Calculated properties

When the (010) surface of monoclinic CuAl3 (C2/m) (7.0 Å film) is calculated with GGA-PBEsol, the DOS near EF (about ±0.2 eV) is 0.413 states/eV per atom.
We ran GGA-PBE on ScNbSi2 (Pmc21) and found that its DOS near EF (about ±0.2 eV) is 0.266 states/eV per atom.
When the (100) surface of TiPdSi2 (Pmn21) (7.8 Å film) is calculated with GGA-PBEsol, the DOS near EF (about ±0.2 eV) is 0.488 states/eV per atom.
We ran GGA-PBE on monoclinic Nb2W2Mo (C2/m) and found that its DOS near EF (about ±0.2 eV) is 0.511 states/eV per atom.